* gaseous GeCl2(OMe), name: dichloro(methoxo)germanium: ωB97X-D3(BJ) Hirshfeld spin population on the methoxo ligand 0.14